DFT results

At the r²SCAN ΔSCF on r²SCAN+rVV10 geometries level, an O atom (in ClMoO2; bonded to Mo) of the adsorbed product of the step MoO2Cl2 → MoO2Cl* + Cl* on p(2×2) asymmetric-dimer reconstruction of clean Si(100) (adsorbed at an areal density of 0.85/nm²) (remark: not checked against measurements; the product may have lower forms) shows an initial-state contribution to the O 1s core-level shift relative to O bonded to Mo in gas-phase MoO2Cl2 of -0.25 eV.
At the r²SCAN ΔSCF on r²SCAN+rVV10 geometries level, an O atom (in H3O3Si; bonded to H and O; accepting an H bond from O, donating an H bond to O) of the adsorbed product of the step O-SiH3* + O3 → O-SiH2(OOOH)* (earlier: SiH3(NiPr2) binds at O-H and loses NiPr2 as HNiPr2) on (101)-oriented α-cristobalite SiO2 with a single-silanol surface concentration of 4.9 × 10¹⁴ cm⁻² (adsorbed at an areal density of 0.61/nm²) (remark: not checked against measurements; the product may have lower forms) shows an initial-state part of the O 1s XPS chemical shift relative to oxygen bonded to one neighboring oxygen in O3 vapor of -0.88 eV.